{"formula": "Co2Te5", "sg": "C2/c", "xc": "r2SCAN", "nearest neighbours (Co–Te) [Å]": 2.55}
{"formula": "Sc4Rh2Ir", "sg": "R-3m", "xc": "r2SCAN", "nearest neighbours (Sc–Rh) [Å]": 2.74, "nearest neighbours (Sc–Ir) [Å]": 2.78}
{"formula": "CsCdPuS₃", "sg": "Cmcm, No. 63", "xc": "r²SCAN+rVV10", "nearest neighbours (Cd–S) [Å]": 2.48, "nearest neighbours (Pu–S) [Å]": 2.82, "nearest neighbours (Cs–S) [Å]": 3.49}
{"formula": "CsErHgS₃", "sg": "Cmcm, No. 63", "xc": "r²SCAN+rVV10", "nearest neighbours (Hg–S) [Å]": 2.45, "nearest neighbours (Er–S) [Å]": 2.76, "nearest neighbours (Cs–S) [Å]": 3.48}